Calculated properties

Calculations on O2 adsorbed on bare GaN(10-10) (coverage 1.01 per nm², intact) with r2SCAN+rVV10 yield a shortest adsorbate–surface O–Ga distance of 1.86 Å, a shortest adsorbate–surface O–N distance of 1.45 Å and a largest Δr(O–O) upon adsorption of 0.274 Å. With r2SCAN+rVV10, we obtain for atomic O adsorbed on bare β-Ga2O3(010) (coverage 0.73 per nm²) (remark: the gap nearly closes, so it's sensitive to the cell and method; the surface is metastable, as it has a lower form) a shortest adsorbate–surface O–Ga distance of 1.93 Å.